ScOF in Pmmn was studied in vdW-DF (remark: doubtful), where its average electron effective mass equals 1.94 m₀.
Within mTASK, Rh₃Li₂NaS₆ in R3̄ is found to have an average electron effective mass of 0.67 m₀.
RbBrCl₂ in R3̄m was studied in DFT (LDA), where its average electron effective mass equals 0.90 m₀.
LiNbO3-type ZnSnO3 in R3c (+3.6% uniaxial strain along [1-100]) was studied in DFT (r2SCAN), where its average electron effective mass equals 0.21 m₀.
Within DFT (PBEsol), WMn₃O₆ in R3̄ (-1.5% uniaxial strain along [11-20], other dimensions held) (remark: not the ground state; doubtful: the gap is so narrow that the bands may be inverted) is found to have an average electron effective mass of 1.67 m₀.
Within SOGGA11, NaICl₂ in P6₃/mmc is found to have an average electron effective mass of 0.79 m₀.
Within GFN1-xTB (tight binding), karrooite (MgTi2O5) in Cmcm (+1.6% biaxial strain in the (010) plane) (remark: doubtful) is found to have an average electron effective mass of 2.36 m₀.
In experiments on Nb2O5 (α), the electron mass is 4 m_e (oxygen-deficient, n-type, Seebeck effect). R-Nb2O5 in C2/m (+2.4% uniaxial strain along [001], other dimensions held) was studied in DFT (r2SCAN), where its average electron effective mass equals 0.77 m₀.
Within DFT (PBEsol), VAg₂NaS₃Se in Cm (remark: doubtful) is found to have an average electron effective mass of 2.57 m₀.
Within hybrid DFT (HSE06), ordered Mg₀.₂₅Zn₀.₇₅S₀.₂₅Te₀.₇₅ in Amm2 (+2% uniaxial strain along [100], other dimensions held) is found to have an average electron effective mass of 0.16 m₀.
Mo₂HfO₈ in P3̄m1 was studied in r2SCAN+D3(BJ), where its average electron effective mass equals 0.91 m₀.
Within hybrid DFT (HSE06), Zn₄HgCdS₆ in P3m1 is found to have an average electron effective mass of 0.20 m₀.
Within hybrid DFT (HSE06), CdBaAsF in P4/nmm (-0.75% uniaxial strain along [001]) is found to have an average electron effective mass of 0.25 m₀.
Within DFT (PBEsol), TaLaBa₂O₆ in R3̄ (+1.5% uniaxial strain along [1-100]) (remark: doubtful) is found to have an average electron effective mass of 0.74 m₀.
ordered Ba₀.₂₅Sr₀.₂₅Ca₀.₅Se₂ in P422 was studied in HLE17, where its average electron effective mass equals 0.52 m₀.
Within DFT (PBEsol), LaCsS₂ in P6₃/mmc is found to have an average electron effective mass of 0.60 m₀.
ZnNa₄As₂ in R3̄m was studied in SOGGA, where its average electron effective mass equals 0.15 m₀.
Within DFT (LDA), tetragonal PtS (-0.75% biaxial strain in the (001) plane) is found to have an average electron effective mass of 1.09 m₀.
C₂₀H₁₂As₄S₄ in C2/c was studied in PBEsol+D3(BJ) (remark: doubtful), where its average electron effective mass equals 2.31 m₀.
Within r2SCAN+D3(BJ), C₅H₁₃N₃O₃ in P1̄ (-1% biaxial strain in the (001) plane) (remark: doubtful) is found to have an average electron effective mass of 6.84 m₀.
Within r2SCAN+rVV10, ordered In₀.₂Ga₀.₈N in Cm (at 6 GPa) is found to have an average electron effective mass of 0.15 m₀.
tetragonal MoBaO₄ was studied in DFT (r2SCAN) (remark: doubtful), where its average electron effective mass equals 2.51 m₀.
Hf₃S₅Se in Cm (+1.5% shear strain between [010] and [100]) was studied in r2SCAN+D3(BJ) (remark: doubtful), where its average electron effective mass equals 0.59 m₀.
Within DFT (PBEsol), tetragonal SnSrO₃ (+1.5% biaxial strain in the (001) plane) is found to have an average electron effective mass of 0.28 m₀.
Within DFT (r2SCAN), AgGaSe2 in Ibam is found to have an average electron effective mass of 0.42 m₀.
Within DFT (r2SCAN), wolframite-type WMgO₄ in P2/c (-1% uniaxial strain along [010]) is found to have an average electron effective mass of 2.53 m₀.
Within DFT (PBEsol), InAl2Ga2Sb5 in P1 is found to have an average electron effective mass of 0.03 m₀.
Within EV93, Pt₂SnS₃Se₃ in P3m1 (-1.6% biaxial strain in the (0001) plane) (remark: doubtful) is found to have an average electron effective mass of 0.51 m₀.
ordered Hg₀.₅Zn₀.₅O in R3̄m (-1.6% biaxial strain in the (10-10) plane) was studied in DFT (PBEsol) (remark: doubtful: a label or description may not fit the structure that was computed), where its average electron effective mass equals 0.42 m₀.
delafossite CuScO₂ in R3̄m (+1.5% biaxial strain in the (11-20) plane) was studied in DFT (r2SCAN), where its average electron effective mass equals 0.73 m₀.
C₆H₁₀N₄O in P1̄ (at 1 GPa) was studied in rVV10 (remark: doubtful: the cell isn't fully relaxed), where its average electron effective mass equals 2.70 m₀.
HfTi3O8 in Immm (-0.8% uniaxial strain along [100]) was studied in r2SCAN+D3(BJ)-ATM (remark: doubtful), where its average electron effective mass equals 1.08 m₀.